First-principles data

Within PET-MAD-S 1.6 (machine-learned potential), TiAuIn2 (P4/mmm) is found to have a cell volume per atom of 19.2 A^3/atom.
Zn₃Zr₄Ta (P4/mmm) was studied in r²SCAN-L, where its cell volume per atom equals 19.1 A^3/atom.
Within DFT (r2SCAN), SnCdLi₂Se₂Te₂ (C2) (remark: without LO-TO splitting) is found to have an ω_max(Γ) of 347 cm⁻¹.
In₃Ga₂B₂Bi₇ (R3m) was studied in DFT (r2SCAN), where its cell volume per atom equals 31.6 A^3/atom.